DFT results

Hg2AgPd4Ta2 in C2/m; PET-OMAD-S (machine-learned potential); bulk modulus 173 GPa
Ge2Sb4S3Te5 in Cm, neutral antisite sulfur on the antimony sublattice (next to 3 S and 3 Te), 42-atom supercell, referenced to the pure elements; HSE06 (remark: doubtful: it includes the strain energy of another functional's geometry); defect formation energy 1.5 eV